DFT results

Task: estimate the r²SCAN on r²SCAN+rVV10 geometries result for a surface Hf atom (bonded to 5 O and N, and to N of the adsorbate; 1.2 Å below the adsorbate-free surface's top heavy atom) beside intact adsorbed N2H4 on aminated m-HfO2(001) surface with bridging NH2 and bridging OH coverages of 3.8 and 3.8 nm⁻², respectively (0.95 nm⁻² coverage) (remark: the surface is metastable, as it has a lower form).
Answer: net Bader charge of the hafnium atom in the ground state 2.60 e and QTAIM charge of Hf in the presence of the core hole, including the hole's charge 2.72 e